DFT results

With r2SCAN molecular dynamics, we obtain for the recoil ejection of Cl from the surface of α-cristobalite SiO2(101) with 4.9 single silanols per nm², then modified (added HCl: 0.6 per nm²) (kick along the outward normal to the Cl atom, which has 1 Cl-Si bond to the surface and lies 1.59 Å below the highest atom, 1.63 nm² cell at 0 K) (remark: not checked against measurements; from the kinematics of one elastic head-on hit from behind, so not a sputtering threshold) a minimum He ion energy to give the threshold recoil of 18.1 eV, a minimum Ne ion energy to give the threshold recoil of 7.14 eV, a minimum Ar ion energy to give the threshold recoil of 6.63 eV, a minimum Kr ion energy to give the threshold recoil of 7.90 eV, a minimum Xe ion energy to give the threshold recoil of 9.86 eV and a minimum electron energy to give the threshold recoil of 97.4 keV.